Compound & System & Functional & Remark & Potential energy change at 0.8 fs [eV] & Potential energy change at 5 fs [eV] & Potential energy change at 9.2 fs [eV] & Potential energy change at 13.5 fs [eV] & Potential energy change at 18.3 fs [eV] & Potential energy change at 19.4 fs [eV] \\
\hline
HfO2(-111) (monoclinic, clean surface) & one impact of a neutral 25 eV Ne atom, perpendicular impact on a slab at 0 K, lateral offsets of 0.80 Å from O lying 1.2 Å below the uppermost host atom and 1.59 Å from Hf lying 1.2 Å below it, depth negative above that atom & r2SCAN molecular dynamics & one trajectory, not a mean & -0.02 & -0.02 & 0.18 & 2.01 & 9.77 & 10.71 \\